tetragonal BaO₆Sc₂Zr in P4/mmm, No. 123; r2SCAN; ΔE_f -3.21 eV atom⁻¹
tetragonal ordered In₀.₅Ga₀.₅N in P4̄m2, No. 115, +2% uniaxial strain along [100]; PBE; mean atomic volume 14.0 Å³ per atom
KLuS2 in R-3m, +1.5% biaxial strain in the (10-10) plane; PBEsol; static relative permittivity 12.5
tetragonal GaIn₂P₂Sb in I4mm, No. 107; RPBE; electronic density of states near the Fermi level (within about 0.2 eV) 0.538 states/eV per atom
monoclinic Ag₄Ni in C2/m, No. 12; SevenNet-0 (machine-learned potential); ΔE_f 0.13 eV atom⁻¹
tetragonal Cd₂HgSeTe₂ in I4̄m2, No. 119; r2SCAN; stiffness matrix element C33 53.18 GPa; stiffness matrix element C44 20.45 GPa; polycrystalline Poisson's ratio ν (Hill average) 0.352; polycrystalline longitudinal elastic wave velocity v_l 3.146 km/s; polycrystalline shear wave velocity 1.504 km/s; Debye temperature Θ_D from the average sound velocity 156.9 K
tetragonal LuNaSSe in I4₁md, No. 109; r²SCAN+D3(BJ)-ATM; mean atomic volume 22.2 Å³ per atom
tetragonal O₆SnSr₂Ti in I4/m, No. 87; r²SCAN+rVV10 (remark: doubtful: it includes the strain energy of another functional's geometry); energy relative to the P4/mmm phase -18.38 meV per atom
orthorhombic HfPtSi₄ in Amm2, No. 38, at 4 GPa; BLYP; electronic density of states near the Fermi level (within about 0.2 eV) 0.458 states/eV per atom
orthorhombic AlZn in Cmmm, No. 65; PET-OMAD-S (machine-learned potential); mean atomic volume 15.9 Å³ per atom
ZrTi3O8 in Pmmm; r2SCAN; hole conductivity effective mass (directional harmonic mean) 2.197 m₀
Hf3GeO8 in Cmmm, at 6 GPa; r2SCAN (remark: doubtful); hole conductivity effective mass (directional harmonic mean) 0.859 m₀
gamma-magnesium orthosilicate; PBEsol+D3(BJ) (remark: doubtful); hole conductivity effective mass (directional harmonic mean) 2.598 m₀
cubic CoTa in Pm3̄m, No. 221; PBEsol (remark: not the ground state); Fermi-surface average of v_F 2.564 10⁵ m/s; spin polarisation in the vicinity of the Fermi level -3.13 %; stiffness matrix element C44 69.07 GPa; highest spin moment of any atom 1.296 Bohr magnetons
orthorhombic ordered InTe₀.₅S₀.₅ in Ima2, No. 46, +2% uniaxial strain along [100]; PBEsol; mean atomic volume 27.8 Å³ per atom
tetragonal tungsten triselenide in P4̄2₁m, No. 113; GFN1-xTB (tight binding) (remark: doubtful: it relaxed to a cell whose proportions differ from the given one's by over 8%); mean atomic volume 32.9 Å³ per atom
orthorhombic Fe₃Ge₆Mo₃Zr in Cmm2, No. 35, +2.4% shear strain between [010] and [100]; PBE (remark: not the ground state); mean nearest-neighbour distance 2.605 Å; shortest Ge–neighbor distance in the first coordination shell 2.549 Å; first-shell Ge bond distance (max.) 2.892 Å
orthorhombic rubidium graphite in Fddd, No. 70; PBE; mean atomic volume 13.5 Å³ per atom
rhombohedral Mg₄O₇Zn₃ in R3̄m, No. 166, +3% uniaxial strain along [1-100], other dimensions held; r2SCAN; mean nearest-neighbour distance 2.122 Å; shortest Zn–neighbor distance in the first coordination shell 2.136 Å; first-shell Zn bond distance (max.) 2.181 Å
MgLa4P4O in P-43m; MACE-MPA-0 (machine-learned potential); compression modulus 68 GPa
tetragonal La₄O₁₀Pd₃ in I4/mmm, No. 139; SevenNet-l3i5 (machine-learned potential); min. optical phonon freq. at Γ (imag. as negative) -216.4 1/cm
monoclinic CuO₄PV in P2₁/c, No. 14; r2SCAN; magnetization M 0.00 μ_B/atom
GaSb in F-43m, on the lattice of InSb; PBEsol+D3(BJ); compression modulus 20 GPa [lab value: GaSb (6-coordinate): bulk modulus = 58.8 GPa (high-pressure phase)]
4H-SiC in P63mc, -2.4% uniaxial strain along [0001], other dimensions held; HSE06; calculated minimum direct energy gap 4.554 eV [lab value: unstrained SiC (3C, F-43m): smallest direct gap = 6.0 eV (298 K)]
ScY2AlO6 in R3; SevenNet-l3i5 (machine-learned potential); mean atomic volume 12.5 Å³ per atom
rhombohedral N₃VW₂ in R32, No. 155, +2.4% biaxial strain in the (0001) plane; PET-OMat-S (machine-learned potential); mean atomic volume 10.2 Å³ per atom
cubic perovskite potassium manganese fluoride; WC; highest spin moment of any atom 4.267 Bohr magnetons [lab value: ordered moment = 5 μB (perovskite, for Mn)]
hexagonal CCaFKO₃ in P6̄m2, No. 187; vdW-DF-cx (remark: doubtful); hole conductivity effective mass (directional harmonic mean) 1.443 m₀
rhombohedral sodium antimony disulfide in R3̄m, No. 166; PBE; ΔE_f -0.65 eV atom⁻¹
cubic Ba2BiTaO6 in Fm-3m, -0.8% biaxial strain in the (001) plane; PBE; mean atomic volume 16.1 Å³ per atom
monoclinic GaIn₃N₆Sc₂ in Cm, No. 8, +1.2% biaxial strain in the (001) plane; PBEsol; lattice constant a 10.24 Å; length of lattice vector b 4.621 Å; c 6.341 Å; mass per unit volume 6.878 g cm⁻³; mean nearest-neighbour distance 2.200 Å; shortest N–neighbor distance in the first coordination shell 2.167 Å
δ-CuTi in P4/mmm, No. 123; SCAN; electronic density of states near the Fermi level (within about 0.2 eV) 1.099 states/eV per atom; Fermi-surface average of v_F 4.063 10⁵ m/s